{"compound": "GaAs", "system": "V_{Ga}-H_{i} associate, minimum-energy configuration at every charge state", "method": "HSE", "formation energy relative to the unstrained crystal at -1.5% hydrostatic volume strain, charge -1, Fermi energy at the valence band edge [meV]": -50, "formation energy relative to the unstrained crystal at +1.5% hydrostatic volume strain, charge -1, Fermi energy at the valence band edge [meV]": 32, "ΔEf at -2% biaxial strain in the (001) plane, lowest-energy defect orientation, q = -1, EF = E_VBM [meV]": -260, "ΔEf at +2% biaxial strain in the (001) plane, lowest-energy defect orientation, q = -1, EF = E_VBM [meV]": -151, "ΔE_form (-1% strain, uniaxial stress ∥ [110], q = -1, EF at VBM, most stable orientation) [meV]": -107, "ΔE_form (+1% strain, uniaxial stress ∥ [110], q = -1, EF at VBM, most stable orientation) [meV]": -47}
{"compound": "BN", "space_group": "F-43m", "system": "C_{B}-S_{N} associate, minimum-energy configuration at every charge state", "method": "HSE", "remark": "the pair may not be bound; not checked against measurements", "formation energy relative to the unstrained crystal at -1.5% hydrostatic volume strain, charge +2, Fermi energy at the valence band edge [meV]": 320, "formation energy relative to the unstrained crystal at +1.5% hydrostatic volume strain, charge +2, Fermi energy at the valence band edge [meV]": -312, "ΔEf at -2% biaxial strain in the (001) plane, lowest-energy defect orientation, q = +2, EF = E_VBM [meV]": 886, "ΔEf at +2% biaxial strain in the (001) plane, lowest-energy defect orientation, q = +2, EF = E_VBM [meV]": -274, "ΔE_form (-1% strain, uniaxial stress ∥ [110], q = +2, EF at VBM, most stable orientation) [meV]": 273, "ΔE_form (+1% strain, uniaxial stress ∥ [110], q = +2, EF at VBM, most stable orientation) [meV]": -70}
{"compound": "InP", "system": "Re_{In} center, minimum-energy configuration at every charge state", "method": "HSE", "change in defect formation energy at -1.5% volumetric strain under hydrostatic deformation, charge state 0 [meV]": -97, "change in defect formation energy at +1.5% volumetric strain under hydrostatic deformation, charge state 0 [meV]": 94, "E_form(ε_biax = -2%) − E_form(ε_biax = 0), (001) plane, q = 0 [meV]": -120, "E_form(ε_biax = +2%) − E_form(ε_biax = 0), (001) plane, q = 0 [meV]": 118, "formation energy change ΔE_form of the defect in charge state 0 (uniaxial stress ∥ [110], -1% strain) [meV]": -30, "formation energy change ΔE_form of the defect in charge state 0 (uniaxial stress ∥ [110], +1% strain) [meV]": 29}
{"compound": "bixbyite In2O3", "space_group": "Ia-3", "system": "Zr on In's site next to interstitial O, in its lowest form at each charge", "method": "HSE", "remark": "not checked against measurements", "formation energy relative to the unstrained crystal at -1.5% hydrostatic volume strain, charge -1, Fermi energy at the valence band edge [meV]": 116, "formation energy relative to the unstrained crystal at +1.5% hydrostatic volume strain, charge -1, Fermi energy at the valence band edge [meV]": -114, "ΔEf at -2% biaxial strain in the (001) plane, lowest-energy defect orientation, q = -1, EF = E_VBM [meV]": 144, "ΔEf at +2% biaxial strain in the (001) plane, lowest-energy defect orientation, q = -1, EF = E_VBM [meV]": -175, "ΔE_form (-1% strain, uniaxial stress ∥ [110], q = -1, EF at VBM, most stable orientation) [meV]": -6, "ΔE_form (+1% strain, uniaxial stress ∥ [110], q = -1, EF at VBM, most stable orientation) [meV]": -56}
{"compound": "cubic Y2O3", "space_group": "Ia-3", "system": "Fe_{Y} center, minimum-energy configuration at every charge state", "method": "HSE", "remark": "the supercell may bias an open shell's anisotropy; not checked against measurements", "formation energy relative to the unstrained crystal at -1.5% hydrostatic volume strain, charge +1, Fermi energy at the valence band edge [meV]": -207, "formation energy relative to the unstrained crystal at +1.5% hydrostatic volume strain, charge +1, Fermi energy at the valence band edge [meV]": 192, "ΔEf at -2% biaxial strain in the (001) plane, lowest-energy defect orientation, q = +1, EF = E_VBM [meV]": -309, "ΔEf at +2% biaxial strain in the (001) plane, lowest-energy defect orientation, q = +1, EF = E_VBM [meV]": 209, "ΔE_form (-1% strain, uniaxial stress ∥ [110], q = +1, EF at VBM, most stable orientation) [meV]": -112, "ΔE_form (+1% strain, uniaxial stress ∥ [110], q = +1, EF at VBM, most stable orientation) [meV]": 20}
{"compound": "rhombohedral LaAlO3", "space_group": "R-3c", "system": "Hf_{Al}-V_{La} associate, minimum-energy configuration at every charge state", "method": "HSE", "remark": "rough, as the host's stress is far from linear; not checked against measurements", "formation energy relative to the unstrained crystal at -1.5% hydrostatic volume strain, charge -2, Fermi energy at the valence band edge [meV]": 263, "formation energy relative to the unstrained crystal at +1.5% hydrostatic volume strain, charge -2, Fermi energy at the valence band edge [meV]": -254, "E_form(ε_biax = +2%) − E_form(ε_biax = 0), (001) plane, q = -2, EF = EV [meV]": -627, "ΔE_form (-1% strain, uniaxial stress ∥ [100], q = -2, EF at VBM, most stable orientation) [meV]": -140, "ΔE_form (+1% strain, uniaxial stress ∥ [100], q = -2, EF at VBM, most stable orientation) [meV]": -158}
{"compound": "CaF2", "space_group": "Fm-3m", "system": "Y on Ca's site next to interstitial F, in its lowest form at each charge", "method": "HSE", "remark": "the supercell may bias an open shell's anisotropy; not checked against measurements", "formation energy relative to the unstrained crystal at -1.5% hydrostatic volume strain, charge +1, Fermi energy at the valence band edge [meV]": 54, "formation energy relative to the unstrained crystal at +1.5% hydrostatic volume strain, charge +1, Fermi energy at the valence band edge [meV]": -51, "ΔEf at -2% biaxial strain in the (001) plane, lowest-energy defect orientation, q = +1, EF = E_VBM [meV]": 155, "ΔEf at +2% biaxial strain in the (001) plane, lowest-energy defect orientation, q = +1, EF = E_VBM [meV]": 2, "ΔE_form (-1% strain, uniaxial stress ∥ [110], q = +1, EF at VBM, most stable orientation) [meV]": 5, "ΔE_form (+1% strain, uniaxial stress ∥ [110], q = +1, EF at VBM, most stable orientation) [meV]": -12}
{"compound": "ordered Hf0.5Zr0.5O2", "space_group": "Pc", "system": "Sr_{Hf}-W_{Hf} associate, ordered alloy, lowest-energy configuration for each charge state", "method": "HSE", "remark": "the supercell may bias an open shell's anisotropy; not checked against measurements", "formation energy relative to the unstrained crystal at -1.5% hydrostatic volume strain, charge -2, Fermi energy at the valence band edge [meV]": 257, "formation energy relative to the unstrained crystal at +1.5% hydrostatic volume strain, charge -2, Fermi energy at the valence band edge [meV]": -240, "E_form(ε_biax = -2%) − E_form(ε_biax = 0), (001) plane, q = -2, EF = EV [meV]": 369, "E_form(ε_biax = +2%) − E_form(ε_biax = 0), (001) plane, q = -2, EF = EV [meV]": -370, "formation energy change ΔE_form at the VBM for defect charge -2 (uniaxial stress ∥ [100], -1% strain) [meV]": 12, "formation energy change ΔE_form at the VBM for defect charge -2 (uniaxial stress ∥ [100], +1% strain) [meV]": -18}